Calculations on a surface Ta atom (bonded to 5 N, and to C of the adsorbate; 0.6 Å below the adsorbate-free surface's top heavy atom; one of 2 alike) beside intact adsorbed acetylacetone (enol) on bare cubic TaN(100), distorted (coverage 0.65 per nm²) with RPBE ΔSCF on r²SCAN+rVV10 geometries (remark: its lab check passed, but had no case like this; the thin slab distorts; the surface is metastable, as it has a lower form; the slab is probably too thin, so it may be 0.4 eV off; at best metastable, as a reacted form is lower) yield a ΔBE(Ta 4f7/2) vs. the substrate peak of -0.26 eV.